WTe₂, sheet, ε_biax = +3% in plane; Stillinger-Weber (force field) (remark: without LO-TO splitting); ω_max(Γ) 264 cm⁻¹
TiW (Cmmm, #65), uniaxial strain ε = -3% along [010]; r2SCAN meta-GGA (remark: without LO-TO splitting); ω_max(Γ) 242 cm⁻¹